Simulation summary

r²SCAN gives SmIrSi in I4<sub>1</sub>md, No. 109 (remark: 4f moments left out) a magnetic moment of 0.00 μB per atom. PBEsol predicts that V<sub>3</sub>AsN in Cmcm, No. 63 has a magnetic moment of 0.00 μB per atom. r²SCAN+rVV10 gives cubic BaSnO<sub>3</sub> in Pm-3m, No. 221 a magnetic moment of 0.00 μB per atom. r²SCAN+rVV10 gives NaTl<sub>2</sub>F<sub>4</sub> in C2/m, No. 12 a magnetic moment of 0.00 μB per atom. r²SCAN+rVV10 predicts that Ca<sub>2</sub>P<sub>2</sub>Se<sub>6</sub> in R-3, No. 148 has a magnetic moment of 0.00 μB per atom. PBE gives CaYPb in I4/mmm, No. 139 a magnetic moment of 0.00 μB per atom. r²SCAN+rVV10 predicts that Cs<sub>2</sub>AgBiBr<sub>6</sub> double perovskite has a magnetic moment of 0.00 μB per atom. r²SCAN gives Zr2Ti5N8 in C2/m a magnetic moment of 0.00 μB per atom. r²SCAN+rVV10 gives KBeAs in P4/nmm, No. 129 a magnetic moment of 0.00 μB per atom. PBEsol predicts that CaThSc<sub>2</sub>Si<sub>2</sub> in P4/nmm, No. 129 has a magnetic moment of 0.00 μB per atom. PBE predicts that NpB<sub>2</sub> in P6/mmm, No. 191 has a magnetic moment of 0.00 μB per atom. As measured, it has a saturation moment per atom of 0.1 μB (AlB2 type, approximate, magnetization). r²SCAN+rVV10 predicts that VRuSb in I4mm has a magnetic moment of 0.00 μB per atom. r²SCAN predicts that LiFeP in P4/nmm, No. 129 has a magnetic moment of 0.00 μB per atom. r²SCAN+rVV10 gives ZrNF in P4/nmm, No. 129 a magnetic moment of 0.00 μB per atom. r²SCAN+rVV10 predicts that IrCuAs<sub>4</sub> in P2/m, No. 10 has a magnetic moment of 0.00 μB per atom. r²SCAN predicts that ThPd<sub>3</sub> in Pm-3m, No. 221 has a magnetic moment of 0.00 μB per atom. PBE predicts that HgInAsTe in R3m, No. 160 has a magnetic moment of 0.00 μB per atom. r²SCAN predicts that KAg<sub>2</sub>SbS<sub>4</sub> in I-42m, No. 121 has a magnetic moment of 0.00 μB per atom. PBEsol gives CaMgSi in Pnma, No. 62 a magnetic moment of 0.00 μB per atom. r²SCAN+rVV10 predicts that PbZn<sub>4</sub>Sn<sub>3</sub>O<sub>12</sub> in R3, No. 146 has a magnetic moment of 0.00 μB per atom. r²SCAN predicts that RuOsIrP2 in P3m1 has a magnetic moment of 0.00 μB per atom. r²SCAN predicts that CsPt2Si2 in I4/mmm has a magnetic moment of 0.00 μB per atom. r²SCAN gives Ta<sub>2</sub>BeB<sub>3</sub> in Fmmm, No. 69 a magnetic moment of 0.00 μB per atom. r²SCAN gives MoAl3 in Immm a magnetic moment of 0.00 μB per atom. r²SCAN predicts that TiRe4OsN2 in P-6m2 has a magnetic moment of 0.00 μB per atom. rev-vdW-DF2 predicts that alpha-GeSe in Pnma has a magnetic moment of 0.00 μB per atom. r²SCAN gives HoIrPtSi<sub>2</sub> in P4/nmm, No. 129 (remark: 4f moments left out) a magnetic moment of 0.00 μB per atom. r²SCAN+rVV10 gives Rb<sub>2</sub>Yb<sub>5</sub>Si<sub>12</sub> in P-4m2, No. 115 a magnetic moment of 0.00 μB per atom. r²SCAN gives Y3AsS3 in Pm-3m a magnetic moment of 0.00 μB per atom. r²SCAN+rVV10 gives Ba2InN in P21/m a magnetic moment of 0.00 μB per atom. r²SCAN predicts that ZrIr2Zn in Fm-3m has a magnetic moment of 0.00 μB per atom. r²SCAN+rVV10 gives CdZn<sub>4</sub>Cl<sub>10</sub> in R-3m, No. 166 a magnetic moment of 0.00 μB per atom.